Simulation summary

- NMe3 adsorbed on Si(111), with one H on each top Si atom, coverage 0.87 per nm², intact: r2SCAN+rVV10 (remark: not checked against measurements) adsorption energy (negative if bound) -0.30 eV
- SiF₄ on Si-terminated tetragonal WSi₂(112) with 14.5 preadsorbed Si atoms/nm², surface cell area 1.24 nm²: rev-vdW-DF2 (remark: this method missed its lab check on clean surfaces; an adsorbed state may be short-lived; the search may have missed a lower arrangement of the layer) adsorption energy (negative if bound) -0.25 eV, change in adsorption energy from the clean surface (positive if weaker) -0.04 eV